hydroxyl-covered (0001) face of alpha-Al₂O₃ with 15.3 bridged OH groups/nm², cell's unreacted O-H bonds (17, held in place) around the step O-H* + SiMe2(NMe2)2 → O-SiMe2(NMe2)* + HNMe2, 1.4 nm² surface cell; PBEsol Born charges (remark: not checked against measurements; rough, from few k-points); summed infrared intensity of their stretches (before the step, field normal to the surface): 97 km/mol
otherwise H-terminated Si(110), cell's unreacted Ge-H bonds (1, held in place) around the step SiH3* → SiH* + H2(g) (at two bonded surface atoms (Ge-SiH3 and Ge-H)), 1.3 nm² surface cell; PBEsol Born charges (remark: not checked against measurements; the product may have lower forms; rough, from few k-points); summed infrared intensity of their stretches (after the step, field normal to the surface): 11 km/mol
H-terminated Ge(100)-(2×1) (one H per dimer atom), cell's unreacted Ge-H bonds (7, held in place) around the step Ge-H* + SiMe3(NMe2) → Ge-NMe2* + SiHMe3, 1.3 nm² surface cell; PBEsol Born charges (remark: not checked against measurements; the product may have lower forms; rough, from few k-points); summed infrared intensity of their stretches (after the step, field normal to the surface): 151 km/mol